First-principles data

monoclinic Cs₂Rb₂RhO₄ (space group C2/m) / r²SCAN / electrons per atom (filled shells, O 2p): 5.1 / band centre from the valence band top (filled shells, O 2p): -1.98 eV
K2Li2TiSe4 (space group I-42m) / r2SCAN+rVV10 / mean Bader charge (K): 0.83 e / mean Bader charge (Li): 0.89 e / mean Bader charge (Ti): 1.68 e / mean Bader charge (Se): -1.28 e
YScMn2Si2 (space group P4mm) / r²SCAN / elastic constant (C11): 161 GPa / elastic constant (C12): 43.6 GPa / elastic constant (C13): 55.8 GPa / elastic constant (C33): 169 GPa / elastic constant (C44): 64.6 GPa / elastic constant (C66): 83.9 GPa
Na5HgF8 (space group I-4) / HSE06 / sizes of the largest moments within atomic spheres (Hg): 0.34 μB / sizes of the largest moments within atomic spheres (F): 0.17 μB
monoclinic ScTa₆C₃S₆ (space group C2/m) / r²SCAN / states at the Fermi level: 0.24 per eV per atom
monoclinic Ba₂Ru₂As₂N (space group C2/m) / r²SCAN / nearest neighbours (Ru–N): 1.88 Å / nearest neighbours (Ru–As): 2.43 Å / nearest neighbours (Ba–N): 2.94 Å
MgZr3Ti2 (space group P4/mmm) / r²SCAN / shear modulus: 42.8 GPa / Young's modulus: 109 GPa / Poisson ratio: 0.28 / density: 5.12 g/cm³ / hydrostatic bulk modulus: 82.0 GPa / universal anisotropy index: 0.54
monoclinic NH₄Zn(NH₃)PO₄ (space group P2₁/c) / r2SCAN+rVV10 / shear modulus: 17.8 GPa / Young's modulus: 45.7 GPa / Poisson ratio: 0.29 / density: 2.53 g/cm³ / hydrostatic bulk modulus: 35.7 GPa / universal anisotropy index: 0.42